Computed values

Br-terminated Si(100)-(2×1) (one Br per dimer atom), one impact of a neutral 25 eV He atom, at normal incidence onto a 0 K slab, aimed 0.1 Å from the highest Si, flight line 0.77 Å from Br (2.1 Å above the top) and 0.10 Å from Si (at the top), depth below the top host atom, heights above it negative; r2SCAN molecular dynamics (remark: the slab is thin for this impact; one trajectory, not a mean); depth of the incident particle at 0.4 fs -5.07 Å; depth of the incident particle at 2.2 fs -4.42 Å; depth of the incident particle at 4.1 fs -3.77 Å; depth of the incident particle at 6.2 fs -3.13 Å; depth of the incident particle at 7.7 fs -2.77 Å; depth of the incident particle at 8.8 fs -2.58 Å
hydroxylated monoclinic HfO2(-111), with 2.3 terminal OH and 2.3 bridging OH per nm², after adding 3.1 HF per nm², one impact of a neutral 25 eV Ar atom, 0° incidence (along the normal), aimed 0.1 Å from the top Hf atom, passing an F 0.3 Å above the top at 0.69 Å and an Hf 1.6 Å below the top at 0.10 Å, slab temperature 0 K, depths from the uppermost host atom, positive into the slab; r2SCAN molecular dynamics (remark: one trajectory, not a mean); depth of the incident particle at 1.2 fs -3.51 Å; depth of the incident particle at 7.1 fs -2.86 Å; depth of the incident particle at 13 fs -2.22 Å; depth of the incident particle at 20.4 fs -1.51 Å; depth of the incident particle at 29.8 fs -0.93 Å; depth of the incident particle at 42 fs -0.39 Å